First-principles data

## one Pt atom on free-standing graphene with a single C vacancy under 6% biaxial tensile strain, at the transition state for passing through
r²SCAN+rVV10 results
distance of the atom from the monolayer mid-plane: 0.00 Å
atoms-in-molecules (AIM) charge on Pt: 0.36 e
local magnetic moment on the Pt atom from Hirshfeld partitioning: 0.00 Bohr magnetons
net spin moment: 0 Bohr magnetons
shortest platinum–carbon distance: 1.87 Å
sheet deformation energy: 0.33 eV

## single-atom Sb on a suspended graphene sheet with a 4N-substituted divacancy rim, where it lands
r²SCAN+rVV10 results
remark: this method missed its lab check
distance of the atom from the monolayer mid-plane: 1.05 Å